Task: estimate the HSE06 result for Mg on Si's site in 4H-SiC (space group P63mc) (4H polytype, charge 0, spin 1, on the quasi-cubic site of Si, about Cs symmetry, nucleus: Si with 4 C at 1.85 to 1.89 Å, 1.85 Å from the atom with the most spin, mean of 2 alike) (remark: the isotropic part lacks core polarization).
Answer: principal ²⁹Si hyperfine value (smallest in size) 13.2 MHz, principal ²⁹Si hyperfine value (middle in size) 14.1 MHz and principal ²⁹Si hyperfine value (largest in size) 14.7 MHz

Q: What does HSE06 give for a substitutional gold dopant paired with a substitutional aluminum dopant in diamond cubic Si (charge +1, spin 1/2, about Cs symmetry, nucleus: Si with 3 Si at 2.34 to 2.36 Å and 1 Al at 2.42 Å, 6.13 Å from the atom with the most spin) (remark: the isotropic part lacks core polarization)?
A: The principal ²⁹Si hyperfine value (smallest in size) is -10.5 MHz, the principal ²⁹Si hyperfine value (middle in size) is -10.6 MHz and the principal ²⁹Si hyperfine value (largest in size) is -27.7 MHz.

Q: What does HSE06 give for a carbon atom occupying a silicon lattice site in quartz (SiO2) (space group #154) (charge -1, spin 1/2, about C1 symmetry, nucleus: Si with 4 O at 1.61 to 1.63 Å, 2.65 Å from the atom with the most spin) (remark: this charge is never the stable one; the isotropic part lacks core polarization)?
A: The principal ²⁹Si hyperfine value (smallest in size) is -17.6 MHz, the principal ²⁹Si hyperfine value (middle in size) is -17.8 MHz and the principal ²⁹Si hyperfine value (largest in size) is -24.1 MHz.

Task: estimate the HSE06 result for a chromium atom occupying a silicon lattice site in beta-Si3N4 (charge -1, spin 3/2, about Cs symmetry, nucleus: Si with 4 N at 1.68 to 1.74 Å, 3.1 Å from the atom with the most spin) (remark: the isotropic part lacks core polarization).
Answer: principal ²⁹Si hyperfine value (smallest in size) -3.73 MHz, principal ²⁹Si hyperfine value (middle in size) -4.40 MHz and principal ²⁹Si hyperfine value (largest in size) -5.87 MHz

Q: What does HSE06 give for a titanium atom occupying a silicon lattice site in sinoite (Si2N2O) (charge -1, spin 1/2, about C1 symmetry, nucleus: Si with 1 O at 1.64 Å and 3 N at 1.67 to 1.75 Å, 2.99 Å from the atom with the most spin) (remark: the isotropic part lacks core polarization)?
A: The principal ²⁹Si hyperfine value (smallest in size) is -18.2 MHz, the principal ²⁹Si hyperfine value (middle in size) is -18.9 MHz and the principal ²⁹Si hyperfine value (largest in size) is -21.4 MHz.

Q: What does HSE06 give for a vacancy on the germanium sublattice in zincblende SiGe (an ordered alloy, charge -3, spin 1/2, about C2v symmetry, nucleus: Si with 3 Ge at 2.47 to 2.56 Å and 1 Si at 2.73 Å, with the most spin, mean of 2 alike) (remark: a lower, rearranged state exists; the state is in doubt; the isotropic part lacks core polarization)?
A: The principal ²⁹Si hyperfine value (smallest in size) is -523 MHz, the principal ²⁹Si hyperfine value (middle in size) is -532 MHz and the principal ²⁹Si hyperfine value (largest in size) is -564 MHz.